First-principles data

Formula, Symmetry, Theory, Result
SrSn3(PO4)4, P21, r2SCAN, energy gain on self-trapping of an excess electron 1.51 eV; electron polaron level below the CBM 3.46 eV; Sn-site electron polaron level below the conduction band edge 3.46 eV
TaRhO4, I41md, r2SCAN, energy gain on self-trapping of an excess electron 0.17 eV; electron polaron level below the CBM 0.78 eV
TiNbO7P, P21, r2SCAN, energy gain on self-trapping of an excess electron 0.17 eV; electron polaron level below the CBM 1.07 eV
Mo2K2O7, C2/m, r2SCAN, energy gain on self-trapping of an excess electron 0.63 eV; electron polaron level below the CBM 1.53 eV; Mo-site electron polaron level below the conduction band edge 1.53 eV